compound & space group & system & functional & CTE anisotropy Δα (max − min over a, b and c) between 300 K and 800 K, from MD using a DFT-corrected force field [ppm/K] \\
\hline
MgV2O6 & I4/mmm & temperature: 800 & PET-OMAD corrected by PBEsol & 1.1 \\